Calculated properties

crystal & case & functional & remark & harmonic frequency ω [cm-1] \\
\hline
α-cristobalite SiO$_2$(101) surface with 4.9 single silanol groups per nm² & band of the umbrella of CH3 bonded to C (one mode per cell) at the reacting site after the step O-SiMe3* + ZnEt2 → O-ZnEt* + SiMe3Et (earlier: SiMe3(NMe2) binds at O-H and loses NMe2 as HNMe2), cell covering 1.6 square nanometres & DFT (PBEsol) & such values missed their lab check in r2SCAN+rVV10; the product may have lower forms & 1347 \\